## yavapaiite-type BaGe(PO4)2 [C2/m]
an estimate of Ce³⁺'s light (r2SCAN+U ΔSCF and a learned potential's force constants) results
estimated Stokes shift of Ce³⁺: 0.06 eV
estimated width of each of Ce³⁺'s two emission bands at 300 K: 100 meV

## (101) TiBa₂₄Si₇O₄₀ surface [I4̄m2, #119]
DFT-r2SCAN results
surface energy: 0.98 J/m2

## CoHf₅Sb₂ [I4/mcm, #140]
DFT-r2SCAN results
volume: 20.4 Å³/atom

## Cu₁₆Sr₇BaSi₈Se₃₂ [I222, #23]
r2SCANh results
theoretical least direct gap: 1.94 eV
density: 4.93 g/cm³
energy above competing phases: 30 meV/atom

## Ga2SbSe [P4/mmm]
r2SCAN+rVV10 results
formation energy: -0.21 eV/atom

## Pd₂Mg [Pnma, #62]
RPBE results
adsorption energy of H by RPBE: -0.423 eV
adsorption energy of CO by RPBE: -1.44 eV
adsorption energy of H less that of CO by RPBE: 1.02 eV

## MgRu4Sn3 [I4/mmm]
DFT-r2SCAN results
formation energy: -0.15 eV/atom

## AgPdZr2F11 [C2/m]
DFT-HSE06 results
theoretical least direct gap: 3.16 eV

## ScPtGe [Pnma], (101) surface
RPBE results
adsorption energy of CO by RPBE: -0.92 eV
adsorption energy of F by RPBE: -1.92 eV
adsorption energy of CO less that of F by RPBE: 1.00 eV

## (010) IrSr₃ surface [Pnma, #62]
r2SCAN+rVV10 results
work function: 2.62 eV

## MgSiAsP [I212121], (110) surface
band alignment (HSE06, as a correction to r2SCAN+rVV10) results
limiting barrier from CdTe by HSE06: -0.05 eV
barrier for holes from CdTe by HSE06 at the most stable face: -0.05 eV
barrier for electrons from CdTe by HSE06 at the most stable face: 0.33 eV

## (110) Cu₂Ti₃O surface [P4₁32, #213]
DFT-PBEsol results
surface energy: 2.13 J/m2

## ordered Ga₀.₂₅Al₀.₇₅P [P4̄3m, #215], Ga-site Zn
the study of a defect (r2SCAN, against HSE06's band edges, with one trapped carrier's self-interaction removed) results
defect's formation energy in mid-gap, under the growth that favours it: 0.22 eV

## Be₁₆Te₇SeS₈ [I4̄, #82]
r2SCANh results
formation energy: -0.83 eV/atom

## (110) Pd₈Co surface [I4/mmm, #139]
DFT-r2SCAN results
work function: 4.96 eV

## In₃₁YTe₃₂S₁₆ [Cm, #8]
HSEsol results
formation energy: -0.49 eV/atom

## ordered ZnSe₀.₂₅S₀.₇₅ [R3m, #160]
DFT-r2SCAN results
electronic permittivity by r2SCAN: 5.67

## SrBi2Te4 [R-3m]
r2SCAN+rVV10 results
shear modulus: 19 GPa
Young's modulus: 46 GPa

## SrNd2BeO5 [Pna21]
DFT-r2SCAN results
density: 6.77 g/cm³
energy above competing phases: -33 meV/atom

## Au₂Ba [P6/mmm, #191]
DFT-r2SCAN results
density: 10.36 g/cm³
energy above competing phases: -63 meV/atom
cohesive energy: 3.78 eV/atom
states at Fermi level: 0.29 per eV per atom

## SrAg2SnS4 [I222]
DFT-r2SCAN results
electronic permittivity by r2SCAN: 6.43

## GaCd₂CuS₄ [I4̄, #82]
DFT-r2SCAN results
density: 4.65 g/cm³
energy above competing phases: 13 meV/atom
cohesive energy: 3.33 eV/atom

## Sc₂Br₃ [C2/m, #12]
vdW-DF3-opt2 results
formation energy: -1.46 eV/atom

## Au₄MgSc₃ [R3̄m, #166]
DFT-r2SCAN results
volume: 18.9 Å³/atom